Calculated properties

[PET-OMAD-S+D3(BJ) (machine-learned potential)] MgCd2Zn3Se6 (space group Cm): bulk modulus = 59 GPa
[r2SCAN] Rb2VAs2 (space group Ibam), Ta_V defect, on 1 of 6 sublattice sites: calculated gap between filled and empty levels = 0.000 eV
[PBEsol] Ru4FeIr4 (space group I4/mmm): calculated band gap = 0.00 eV
[HSEsol] ZrInSn (001) surface (space group Cmcm), 6.2-Å-thick slab: work function = 4.04 eV
[PBEsol] Sr2MgIr3Sb4 (space group P-4m2): density of states within about 0.4 eV of the Fermi level = 0.515 states/eV per atom
[r2SCAN] YSc2Ag3S6 (space group P31m): formation energy = -1.49 eV/atom
[HSE06] MnNi5, (10-10) slab, t_film ≈ 7 Å, surface ∥ parent {11-20}_hex, Co replacing the outermost Ni: work function = 4.23 eV
[PBEsol] HfPt6Ag (space group P4/mmm), Ag_Pt^× defect (next to 2 Ag, 2 Hf and 8 Pt), 32-atom simulation cell, with respect to the elemental phases: formation energy = 0.55 eV